First-principles data

a (001) superlattice of perovskite SrTiO3 and CaTiO3, 3 and 1 cation planes in turn, stress-free
functional: HSE06 on r²SCAN+rVV10 geometries
remark: not checked against measurements
relative energy ΔE referenced to 0.75 perovskite SrTiO₃ and 0.25 perovskite CaTiO₃: 37.1 meV per formula unit